Calculated properties

Calculations on Cd substituting for Li (9-fold site) in hexagonal Li3P (P63/mmc) (under +2% of biaxial strain in the (0001) plane, 1 in 54) with PBE+D3(BJ) (remark: doubtful) yield a total magnetization of the cell of 0.227 Bohr magnetons and a largest on-site spin moment of 0.014 Bohr magnetons.

With GGA-PBE, we obtain for a neutral Se vacancy in Hf2S3Se (P3m1) (24-atom cell) (remark: doubtful: the moment doesn't fit the electron count, so bands are partly filled on this k-mesh) a total magnetization of the cell of 1.147 Bohr magnetons and a largest on-site spin moment of 0.351 Bohr magnetons.

Calculations on a neutral vacant P site in AlGaNP (R3m) (28-atom cell) with PBE+D3(BJ) (remark: doubtful) yield a total magnetization of the cell of 0.926 Bohr magnetons.

Calculations on an Al dopant on a Si site (site 9 of 9) in ordered Ge<sub>0.1</sub>Si<sub>0.9</sub> (R3m) (1 in 36) with GGA-PBE (remark: doubtful) yield a total magnetization of the cell of 0.467 Bohr magnetons and a largest on-site spin moment of 0.024 Bohr magnetons.

With r²SCAN, we obtain for a Mo dopant on a vanadium site (8-fold site) in LiV<sub>2</sub>O<sub>5</sub> (Pnma) (1 in 8) a total magnetization of the cell of 4.999 Bohr magnetons and a largest on-site spin moment of 1.413 Bohr magnetons.

With GGA-PBE, we obtain for a neutral vacant In site (site 2 of 2) in In<sub>2</sub>AlN<sub>3</sub> (P3m1) (24-atom cell) a total magnetization of the cell of 3 Bohr magnetons and a largest on-site spin moment of 0.271 Bohr magnetons.

With WC, we obtain for a Mo dopant on a Nb site (site 2 of 2) in LaYNb<sub>2</sub>O<sub>8</sub> (C2) (1 in 4) a total magnetization of the cell of 1 Bohr magnetons and a largest on-site spin moment of 0.701 Bohr magnetons.

Calculations on a Ti dopant on an In site in ordered Sc<sub>0.5</sub>In<sub>0.5</sub>N (R-3m) (under +1.6% of biaxial strain in the (0001) plane ({111} on the underlying cubic axes), 25% Ti) with GGA-PBE (remark: doubtful) yield a total magnetization of the cell of 0.272 Bohr magnetons and a largest on-site spin moment of 0.169 Bohr magnetons.

With WC, we obtain for the neutral Li interstitial in HfZrTiGeO<sub>8</sub> (I-4) (24-atom cell) a total magnetization of the cell of 1 Bohr magnetons and a largest on-site spin moment of 0.349 Bohr magnetons.

With LDA, we obtain for Ca<sub>8</sub>SCl<sub>15</sub> (Cm) (far pair) a total magnetization of the cell of 2 Bohr magnetons and a largest on-site spin moment of 0.839 Bohr magnetons.

Calculations on a neutral vacant Zn site in rutile zinc fluoride (P4<sub>2</sub>/mnm) (24-atom cell) with r²SCAN yield a total magnetization of the cell of 2 Bohr magnetons and a largest on-site spin moment of 0.181 Bohr magnetons.

Calculations on an Al dopant on a Co site in cobalt(II) fluoride (CoF<sub>2</sub>) (P4<sub>2</sub>/mnm) (under -1.6% of biaxial strain in the (001) plane, 1 in 8) with r²SCAN yield a total magnetization of the cell of 20 Bohr magnetons and a largest on-site spin moment of 2.563 Bohr magnetons.

Calculations on a neutral P vacancy in AsPS3 (P21/c) (40-atom cell) with vdW-DF yield a total magnetization of the cell of 1 Bohr magnetons and a largest on-site spin moment of 0.462 Bohr magnetons.

With GGA-PBEsol, we obtain for an As dopant on a S site (4-fold site) in Ag<sub>5</sub>PS<sub>4</sub>Cl<sub>2</sub> (Amm2) (1 in 12) (remark: doubtful) a total magnetization of the cell of 0.468 Bohr magnetons and a largest on-site spin moment of 0.064 Bohr magnetons.

With B3LYP, we obtain for a neutral Si vacancy in Ge2Si (C2/m) (under +0.5% of biaxial strain in the (001) plane ({311} on the underlying cubic axes), 36-atom cell) (remark: doubtful) a total magnetization of the cell of 2 Bohr magnetons.

With LDA, we obtain for a neutral vacant N site (site 1 of 2) in β-germanium nitride (28-atom cell) (remark: doubtful) a total magnetization of the cell of 0.428 Bohr magnetons and a largest on-site spin moment of 0.091 Bohr magnetons.

Calculations on a neutral Cu vacancy in CoCuAl2 (P4/mmm) (32-atom cell) with GGA-PBEsol (remark: doubtful) yield a total magnetization of the cell of 2.383 Bohr magnetons.

With HSE06, we obtain for a Bi dopant on a W site (next to 4 S and 2 Se) in ordered WS<sub>1.5</sub>Se<sub>0.5</sub> (C2/m) (1 in 8) a total magnetization of the cell of 1 Bohr magnetons and a largest on-site spin moment of 0.121 Bohr magnetons.

Calculations on a Pb dopant on an In site in ordered In<sub>0.5</sub>Al<sub>0.5</sub>As<sub>0.5</sub>Sb<sub>0.5</sub> (P3m1) (1 in 9) with PBE0 yield a total magnetization of the cell of 1 Bohr magnetons and a largest on-site spin moment of 0.037 Bohr magnetons.

With LDA, we obtain for a Zn dopant on a Fe site in calcite-type iron borate (1 in 8) a total magnetization of the cell of 4 Bohr magnetons and a largest on-site spin moment of 4.022 Bohr magnetons.

With LDA, we obtain for Bi substituting for Te in Cd3SSeTe (P3m1) (under -1.5% of biaxial strain in the (0001) plane (on the ordered crystal's own axes), 1 in 4) (remark: doubtful: the moment doesn't fit the electron count, so bands are partly filled on this k-mesh) a total magnetization of the cell of 0.667 Bohr magnetons and a largest on-site spin moment of 0.128 Bohr magnetons.

With rSCAN, we obtain for a P dopant on a Se site (site 3 of 3) in ordered In<sub>0.5</sub>Ga<sub>0.5</sub>Se<sub>0.75</sub>Te<sub>0.25</sub> (P3m1) (16.7% P) (remark: doubtful) a total magnetization of the cell of 0.110 Bohr magnetons and a largest on-site spin moment of 0.025 Bohr magnetons.

Calculations on Bi substituting for Si (site 2 of 2) in GeSi5N8 (I-4) (1 in 20) with r²SCAN yield a total magnetization of the cell of 1 Bohr magnetons and a largest on-site spin moment of 0.145 Bohr magnetons.

Calculations on a B dopant on a C site (site 1 of 7) in 21R-silicon carbide (4.76% B) with RPBE (remark: doubtful) yield a total magnetization of the cell of 0.175 Bohr magnetons and a largest on-site spin moment of 0.037 Bohr magnetons.

Calculations on a neutral Ge vacancy (site 4 of 5) in GeC (P3m1) (30-atom cell) with GGA-PBEsol (remark: doubtful) yield a total magnetization of the cell of 2 Bohr magnetons.

With GGA-PBE, we obtain for a vanadium dopant on a Mo site in a sheet of MoSSe (1 in 12) a total magnetization of the cell of 1 Bohr magnetons and a largest on-site spin moment of 0.321 Bohr magnetons.

With rVV10, we obtain for a neutral vacant Cr site (site 1 of 2) in ordered Ge<sub>0.5</sub>Si<sub>0.5</sub>CrTe<sub>3</sub> (R3) (30-atom cell) (remark: doubtful: the moment doesn't fit the electron count, so bands are partly filled on this k-mesh) a total magnetization of the cell of 13 Bohr magnetons and a largest on-site spin moment of 3.001 Bohr magnetons.

With GGA-PBEsol, we obtain for a neutral vacant Se site (site 1 of 3) in a sheet of HfSSe (27-atom cell) (remark: doubtful) a total magnetization of the cell of 0.451 Bohr magnetons and a largest on-site spin moment of 0.035 Bohr magnetons.

With SCAN, we obtain for a neutral vacant In site (next to 3 As and 1 P) in ordered In<sub>0.6</sub>Ga<sub>0.4</sub>P<sub>0.2</sub>As<sub>0.8</sub> (Cm) (30-atom cell) (remark: doubtful) a total magnetization of the cell of 1 Bohr magnetons.

With GGA-PBEsol, we obtain for a neutral Al vacancy in Sc3Al2N5 (R-3m) (40-atom cell) (remark: doubtful: the moment doesn't fit the electron count, so bands are partly filled on this k-mesh) a total magnetization of the cell of 1.336 Bohr magnetons and a largest on-site spin moment of 0.150 Bohr magnetons.

Calculations on a F dopant on an O site (next to 1 Ga) in ordered ScIn<sub>0.5</sub>Ga<sub>0.5</sub>O<sub>3</sub> (Cm) (1 in 18) with GGA-PBE yield a total magnetization of the cell of 0.944 Bohr magnetons and a largest on-site spin moment of 0.153 Bohr magnetons.

With PBE+rVV10L, we obtain for a S dopant on a N site (next to 1 Ge and 2 Si) in GeSiN<sub>2</sub>O (P2<sub>1</sub>) (12.5% S) a total magnetization of the cell of 1 Bohr magnetons and a largest on-site spin moment of 0.283 Bohr magnetons.